{"compound": "non-polar orthorhombic (Pbcn) Hf0.5Zr0.5O2 with N on 1.56% of the anion sites and F on 1.56% of the anion sites", "system": "cell and ions relaxed to zero stress, single Hf16Zr16O62NF SQS cell", "method": "r²SCAN+rVV10", "mean Bader charge of Hf [e]": 2.73, "mean Bader charge of Zr [e]": 2.70, "mean Bader charge of O [e]": -1.36, "mean Bader charge of N [e]": -1.71, "mean Bader charge of F [e]": -0.83}